Computed values

formula & symmetry & theory & remark & result \\
\hline
AgCuLa2 & No. 160 & PET-OMat-S (machine-learned potential) & - & elastic constant C11 42.55 GPa; elastic constant C12 44.22 GPa; elastic constant C13 40.91 GPa; elastic constant C33 54.55 GPa; elastic constant C44 14.08 GPa \\
B4AlN2As3 & R3m & PET-OMAD-S (machine-learned potential) & - & elastic constant C11 -761.8 GPa; elastic constant C12 1142 GPa; elastic constant C13 71.51 GPa; elastic constant C33 374.5 GPa; elastic constant C44 -79.88 GPa \\
RbTaF6 & Fm-3m & vdW-DF-C09 & - & elastic constant C11 56.77 GPa; elastic constant C12 0.70 GPa; elastic constant C44 -2.33 GPa \\
FeInPbF6 & No. 156 & PBE0 & doubtful: the cell is unstable against strain in DFT & elastic constant C11 46.37 GPa; elastic constant C12 20.46 GPa; elastic constant C13 2.56 GPa; elastic constant C33 24.40 GPa; elastic constant C44 -41.04 GPa \\
ZnCoV4 & No. 123 & HSE06 hybrid DFT & doubtful: the cell is unstable against strain in DFT & elastic constant C11 200.2 GPa; elastic constant C12 233.6 GPa; elastic constant C13 137.0 GPa; elastic constant C33 307.1 GPa; elastic constant C44 47.69 GPa \\
TaTlRb2Se4 & No. 121 & DFT (PBEsol) & - & elastic constant C11 35.01 GPa; elastic constant C12 5.53 GPa; elastic constant C13 5.27 GPa; elastic constant C33 54.84 GPa; elastic constant C44 -0.78 GPa \\
SnRuCo2 & No. 225 & DFT (PBEsol) & doubtful: the cell is unstable against strain in DFT & elastic constant C11 186.8 GPa; elastic constant C12 206.3 GPa; elastic constant C44 88.11 GPa \\
SrSnN2 & I-42d & PBEsol+D3(BJ)-ATM & doubtful: the cell is unstable against strain in DFT & elastic constant C11 244.0 GPa; elastic constant C12 72.35 GPa; elastic constant C13 68.31 GPa; elastic constant C33 83.46 GPa; elastic constant C44 47.31 GPa \\